First-principles data

cubic Y2O3 in Ia-3, Sb substitutional on Y, charge +1, spin 1/2, on the Y site with 6 O at a mean 2.28 Å, about C3 symmetry, nucleus: Y with 6 O at 2.24 to 2.36 Å, 3.52 Å from the atom with the most spin, mean of 3 alike by PBEsol on HSE06 geometries (remark: this charge is never the stable one; the isotropic part lacks core polarization) -> ⁸⁹Y isotropic hyperfine coupling constant -1.99 MHz, ⁸⁹Y uniaxial hyperfine constant (A∥ − a_iso)/2 0.08 MHz